Calculated properties

When BP [P6_3mc, No. 186] (at 10 GPa) is calculated with PBE0@PBE, the calculated electronic band gap is 1.96 eV. Experimentally, BP (adamantine, F-43m) at ambient pressure has a band gap of 2.0 eV (300 K).
When Pb2SSe [P4/nmm] (+0.75% shear strain between [100] and [001]) is calculated with LDA, the strain energy Es is 0.064 meV/atom and the tangential stress is 0.098 GPa.
We ran LDA on intermetallic LaIn3 [Pm-3m, No. 221] (on the lattice of LuIn3) (remark: without LO-TO splitting) and found that its highest optical phonon frequency at Γ is 187 cm^-1.
When Sn2ZrTiO6 (tin zirconium titanium oxide) [Pmm2, No. 25] (-3% uniaxial strain along [010]) is calculated with r2SCAN, the length of lattice vector a is 3.959 angstrom, the lattice constant b is 7.612 angstrom, the lattice parameter c is 4.576 angstrom, the theoretical density is 5.689 g/cm³, the average nearest-neighbor distance is 1.990 angstrom and the shortest O–X distance (X in the first shell) is 1.723 angstrom.